Crystal; Symmetry; System; Theory; Theoretical Eg (direct) [eV]
Li2TlAsI6; R-3; uniaxially strained by -1% along [0001]; WC; 1.844
Cs2PdH4; P42/mnm; uniaxially strained by +3.6% along [001]; DFT-HSE06; 4.132
BaHfAs2O8; C2/m; at 16 GPa; HSEsol; 5.619
beta-hafnium molybdate; -; -; optB86b-vdW; 3.093